{"compound": "ruthenium monoaluminide", "space_group": "Pm-3m", "system": "[1-10] step on the (110) surface, unreconstructed, one layer high, from the vicinal (4 4 -1) surface with terraces 11.9 Å wide, second lowest-energy edge termination in PBEsol at midway chemical potentials, whose least coordinated atom is Ru with 7 neighbours, with 0.5 fewer Al atoms per period than the crystal and its terraces would have", "method": "PBEsol", "relaxation-induced lowering of the step energy E_step per repeat unit along the edge [meV]": 305, "additional missing neighbours per period along the step compared with the terraces (within 3.09 Å)": 4, "unit cell length along the step edge [Å]": 4.21, "height of the surface step [Å]": 2.11}
{"compound": "Ru", "space_group": "P63/mmc", "system": "step along [-12-10] (that of faces tilted towards (0001)) on the (10-11) surface, unreconstructed, terrace ending in a close pair of planes, one layer high, from the vicinal (30-34) surface with terraces 15.6 Å wide, second lowest-energy edge termination in PBEsol, whose least coordinated atom is Ru with 7 neighbours", "method": "PBEsol", "relaxation-induced lowering of the step energy E_step per repeat unit along the edge [meV]": 69, "additional missing neighbours per period along the step compared with the terraces (within 3.15 Å)": 1.38, "unit cell length along the step edge [Å]": 2.69, "height of the surface step [Å]": 2.04}
{"compound": "NiSi2", "system": "open step along [11-2] on the (111) surface, fluorite structure, unreconstructed, terrace ending in a whole Si-Ni-Si layer, one layer high, from the vicinal (132) surface with terraces 7.6 Å wide, second lowest-energy edge termination in PBEsol at midway chemical potentials, whose least coordinated atom is Si with 5 neighbours, with 1 more Si atom per period than the crystal and its terraces would have", "method": "PBEsol", "relaxation-induced lowering of the step energy E_step per repeat unit along the edge [meV]": 319, "additional missing neighbours per period along the step compared with the terraces (within 2.80 Å)": 4, "unit cell length along the step edge [Å]": 6.60, "height of the surface step [Å]": 3.11}
{"compound": "aluminium", "space_group": "Fm-3m", "system": "A-type step on the (111) surface, unreconstructed, one layer high, from the vicinal (223) surface with terraces 11.5 Å wide", "method": "PBEsol", "relaxation-induced lowering of the step energy E_step per repeat unit along the edge [meV]": 31, "additional missing neighbours per period along the step compared with the terraces (within 3.41 Å)": 2, "unit cell length along the step edge [Å]": 2.84, "height of the surface step [Å]": 2.32}
{"compound": "copper", "space_group": "Fm-3m", "system": "type-B ledge (close-packed, with a triangular microfacet as its riser) on the (111)-oriented surface, unreconstructed, one layer high, from the vicinal (553) surface with terraces 9.5 Å wide", "method": "PBEsol", "relaxation-induced lowering of the step energy E_step per repeat unit along the edge [meV]": 43, "additional missing neighbours per period along the step compared with the terraces (within 3.03 Å)": 2, "unit cell length along the step edge [Å]": 2.52, "height of the surface step [Å]": 2.06}
{"compound": "cobalt disilicide", "system": "type-B ledge (close-packed, with a triangular microfacet as its riser) on the (111)-oriented surface, fluorite structure, unreconstructed, terrace ending in a whole Si-Co-Si layer, one layer high, from the vicinal (553) surface with terraces 14.1 Å wide, lowest-energy edge termination in PBEsol at midway chemical potentials, whose least coordinated atom is Co with 6 neighbours, stoichiometric", "method": "PBEsol", "relaxation-induced lowering of the step energy E_step per repeat unit along the edge [meV]": 27, "additional missing neighbours per period along the step compared with the terraces (within 2.76 Å)": 1.33, "unit cell length along the step edge [Å]": 3.76, "height of the surface step [Å]": 3.07}